ordered Mg$_{0.5}$Cd$_{0.25}$Zn$_{0.25}$S (Amm2, #38) was studied in r2SCANh+SOC, where its calculated energy gap equals 3.4 eV.
Ag$_{3}$AsSe$_{4}$ (P-43m, #215) was studied in LDA (remark: without LO-TO splitting), where its ω$_{max}$(Γ) equals 219 cm^-1.
Within r2SCAN+D3(BJ), CaO$_{8}$Tc$_{2}$ (P-3m1, #164) (remark: doubtful; without LO-TO splitting) is found to have an ω$_{max}$(Γ) of 987 cm^-1.
Cd$_{6}$Co$_{2}$Ni$_{3}$Rh (Immm, #71) was studied in SevenNet-l3i5 (machine-learned potential), where its bulk modulus B equals 129 GPa.
Within PET-MAD-S 1.6 (machine-learned potential), As$_{2}$Hf$_{2}$Se (P-3m1, #164) (remark: without LO-TO splitting) is found to have an ω$_{max}$(Γ) of 224 cm^-1.
Within r2SCAN+rVV10, AgAlMnTe$_{3}$ (Cm, #8) (remark: not the ground state) is found to have a maximum local spin moment of 4.489 μB.
strontium hexafluorogermanate (Fm-3m, #225) was studied in r2SCAN+SOC, where its electron effective mass equals 0.64 m0.
B4AlSb3As2 (Imm2) (+0.75% uniaxial strain along [001]) was studied in PET-MAD-S 1.6 (machine-learned potential), where its volume equals 18 Å³ per atom.
AlGeV$_{6}$ (Pm-3, #200) was studied in r2SCAN+rVV10, where its electronic density of states near the Fermi level (within about 0.2 eV) equals 1.179 states/eV per atom, its spin polarization P close to the Fermi level equals -24.26 % and its maximum local spin moment equals 0.333 μB.
Within r2SCAN, BrCl$_{3}$Cu$_{2}$KTl (P1, #1) is found to have a hole effective mass (harmonic mean over directions) of 1.803 m0, a frequency of the highest optical mode at Γ in the computed cell of 376.9 cm^-1 and a mixing enthalpy with respect to I222 KTlCu$_{2}$Cl$_{4}$ and I222 KTlCu$_{2}$Br$_{4}$ of 2.906 meV/atom.
Within rMS-RPBEl, SSc$_{2}$ (P-3m1, #164) is found to have a calculated energy gap of 0.0 eV.
Within HSE06, LiPtTi$_{4}$ (P4/mmm, #123) ((110) biaxial strain, ε = -2.4%) is found to have an electronic density of states near the Fermi level (within about 0.2 eV) of 0.397 states/eV per atom.